Calculated properties

the transition state in the aqueous cleavage of the P-O bond of [PH(O)2-OCH2CH3]⁻ by acid hydrolysis with H3O⁺ (3 further explicit waters, etchant at 1 mol/L, direct path with no adduct; at this point: P-O forms, P-O breaks and 2 H transfers) was studied in ωB97M-V/SMD//B3LYP-D4, where its Wiberg bond order (WBO) of the phosphorus–oxygen bond to the leaving group equals 0.23, its intrinsic atomic orbital (IAO) charge on the P center equals 1.91 e, its IAO charge on the leaving O equals -0.60 e and its Wiberg bond order of the P–O bond being formed equals 0.28.
the intermediate in the aqueous cleavage of the P-O bond of [PH(O)2-OPH(O)2]²⁻ by water (3 further explicit waters, in pure water, associative path; at this point: adduct) was studied in ωB97M-V/SMD//B3LYP-D4 (remark: continuum solvation is poor at so high a charge), where its Wiberg bond order (WBO) of the phosphorus–oxygen bond to the leaving group equals 0.44, its intrinsic atomic orbital (IAO) charge on the P center equals 1.92 e and its IAO charge on the leaving O equals -1.02 e.
Within ωB97M-V/SMD//B3LYP-D4, the second intermediate in the aqueous cleavage of the P-O bond of PO(OH)2-OSi(OH)3 (a cluster model of phosphosilicate glass) by water (3 further explicit waters, in pure water, associative path; at this point: adduct) is found to have a Wiberg bond order (WBO) of the phosphorus–oxygen bond to the leaving group of 0.59, an intrinsic atomic orbital (IAO) charge on the P center of 2.23 e and an IAO charge on the leaving O of -1.01 e.
Within ωB97M-V/SMD//B3LYP-D4, the transition state in the aqueous cleavage of the P-O bond of [PH(O)(OH)-OPH(O)2]⁻ by water (3 further explicit waters, in pure water, direct path with no adduct; at this point: P-O forms, P-O breaks and H transfer) is found to have a Wiberg bond order (WBO) of the phosphorus–oxygen bond to the leaving group of 0.24, an intrinsic atomic orbital (IAO) charge on the P center of 1.90 e, an IAO charge on the leaving O of -1.06 e and a Wiberg bond order of the P–O bond being formed of 0.37.